Simulation summary

Formula & System & Functional & Remark & Result \\
\hline
N on Ge's site with added H near the interface of pseudomorphic Si0.5Ge0.5 on Si(001) & 3.1 Å into the Si0.5Ge0.5 from interface 1 & DFT-HSE06 & one site in one model; the passivant doesn't stay bonded at the defect; not checked against measurements & passivation reaction energy Er (products minus reactants) using H2 molecules as the reference, with the Fermi level halfway between the Si0.5Ge0.5 band edges -0.30 eV \\
gaseous SnH3Et & name: ethyltrihydridotin & binary-encounter-Bethe (BEB) theory on Hartree-Fock orbitals with an ωB97M-V threshold & this method missed its lab check & maximum total electron ionization cross section σ_max 10.7 Å² \\
an As vacancy with added O near the interface of Al2O3 on As-terminated GaAs(001) & 0.7 Å into the GaAs from interface 1, the upper As-terminated (001) face of GaAs against Al2O3 & HISS & one site in one model; the defect moves or rebonds away from this site; includes a wider rearrangement of the stack; not checked against measurements & Eb(O) at constant q = +1 (vs. free O atom, Eb > 0 means bound) 8.54 eV; Eb(O) at constant q = 0 (vs. free O atom, Eb > 0 means bound) 7.64 eV; energy cost of removing the bound O as a free atom with the Fermi energy at the valence band edge Ev of GaAs 8.54 eV \\
gallium nitride (GaN) & (Be_{Ga}–F_{N}) defect complex, charge +1, Cs symmetry, atom: the defect's Be, with 3 N as neighbours & DFT-r2SCAN & - & highest local vibrational mode (LVM) frequency with only this atom allowed to move 679 cm^-1; single-atom vibrational frequency along the axis of intermediate stiffness with all other atoms frozen 659 cm^-1; Einstein wavenumber along the softest principal axis (all other atoms fixed) 507 cm^-1 \\
aluminum nitride (AlN) & (Ca_{Al}–Vac_{Al}) defect complex, total spin moment of 1 μB in the +1 charge state and 0 μB in the 0 charge state & HISS & the same atoms are lower as another defect; this method missed its lab check & donor level (+/0) above Ev 1.88 eV; donor level (+/0) below Ec 4.73 eV \\
θ-TaN(0001), with a full layer of NH in the places of the next N & surface N atom (bonded to 3 Ta, and to Ta of the adsorbate; 0.1 Å above the adsorbate-free surface's top heavy atom) beside the adsorbed product of the step N-TaCl4* + H → N-TaCl3* + HCl (earlier: TaCl5 binds at N-H and loses Cl as HCl), adsorption density 1.12 nm⁻² & RPBE ΔSCF on r²SCAN+rVV10 geometries & its lab check passed, but had no case like this; an idealized termination; the program warned about the relaxation's electronic state; the slab is probably too thin, so it may be 0.4 eV off; the product may have lower forms & binding energy of the N 1s photoemission line (zero at the Fermi level, calibrated using one measured line) 396.42 eV; N 1s BE shift from the substrate signal -1.60 eV \\
bilayer of a-ZrO2 on top of a-Al2O3 & Zr atom (bonded to 6 O at 2.06 to 2.26 Å; 2.4 Å from the defect's centre; 4.7 Å into the amorphous ZrO2 from the interface) at an O vacancy (charge +2; 5.7 Å into the amorphous ZrO2 from the interface) in a stack & PBEsol ΔSCF on HSE06 geometries & atoms' shifts narrowly missed their lab check; one small model of the interface; includes a wider rearrangement of the stack & EB(Zr 3d, with defect) − EB(Zr 3d, same atom without defect) 0.42 eV; contribution of initial-state effects to the zirconium 3d XPS shift compared with the same atom without the defect 0.50 eV; contribution of final-state screening to the zirconium 3d XPS shift compared with the same atom without the defect -0.08 eV \\
interstitial H near the interface of amorphous Al2O3 on monolayer MoS2 & 0.4 Å into the monolayer MoS2 from interface 2, bonded to 1 O at charge +1, bonded to 1 Al at charge -1 & r²SCAN+rVV10 & one site in one model; not converged with the cell's size; its depth differs with its charge; the same calculation in HSE06 missed its lab check & defect level (+1/-1) above the valence band edge of monolayer MoS2 1.58 eV \\